Calculated properties

HSE06 predicts that Pu4As3P (space group Pm-3m) (+0.5% biaxial strain in the (001) plane) has a calculated bandgap of 0.00 eV.
HSE06 gives cubic SnAlZr6C2 (space group Fm-3m) (at the lattice parameters of Ti6AlSnC2) a calculated bandgap of 0.00 eV.
As measured, SbTaO4 (phase not stated) has a band gap of 3.7 eV (powder). B3LYP predicts that orthorhombic SbTaO4 (space group Cmc2_1) has a calculated bandgap of 4.18 eV.
LDA predicts that tetragonal Ag8Ge (space group I4/mmm) has a calculated bandgap of 0.00 eV.
HSE06 gives Magnéli phase V9O17 (remark: doubtful: the cells may differ in a second way, such as a distortion that only some of them made, so their differences needn't come from the stated change) a calculated bandgap of 0.65 eV.
HSE06 predicts that RbSmO2 (space group R-3m) (+1.5% uniaxial strain along [0001], other dimensions held) has a calculated bandgap of 0.00 eV.
HISS gives tetragonal V6Ta (space group I4/mmm) (remark: doubtful: it relaxed to a cell whose proportions differ from the given one's by over 8%) a calculated bandgap of 0.00 eV.
HSE06+D3(BJ) predicts that C4H3F2N (space group Pbca) has a calculated bandgap of 4.68 eV.
optB88-vdW gives KRbSe2O8F2 (space group P1) (-3% biaxial strain in the (010) plane) a calculated bandgap of 2.89 eV.
rMS-RPBEl gives trigonal IrMo2O6 (space group P-3m1) (remark: not the ground state) a calculated bandgap of 0.00 eV.
PBEsol+DMFT predicts that rhombohedral TiZr2Hf2S10 (space group R3m) has a calculated bandgap of 0.00 eV.
HSE06 gives orthorhombic Zn3BeTeS3 (space group Ima2) a calculated bandgap of 1.90 eV.